Simulation summary

1. the (43-73) twin boundary in hcp Ru: r2SCAN (remark: a lower structure may exist) shortest Ru-Ru distance 2.37 Å